Simulation summary

amorphous HfO2 with a surface OH density of 6.7 nm⁻², Cl atom (in Cl5W; bonded to W; Cl-W 2.27 Å; one of 3 alike) of reacted WCl6 (split into Cl5W (on Hf and O) and Cl (on Hf)), coverage 0.84 × 10¹⁴ cm⁻²
functional: HSE06 ΔSCF on r²SCAN+rVV10 geometries
remark: its lab check passed, but had no case like this; one small patch, and a learned potential made the glass; other products may be lower; less sure, as electrons probably drifted into a level that the hole pulls down
Cl 2p3/2 binding energy (referenced to the vacuum level of the adsorbate-free surface, calibrated to one measured line): 204.33 eV